Calculated properties

- TaNbCSe2 (space group C2/m): r²SCAN+D3(BJ) mean distance from Nb to its 3 nearest neighbours 2.240 Å, mean distance from Ta to its 3 nearest neighbours 2.236 Å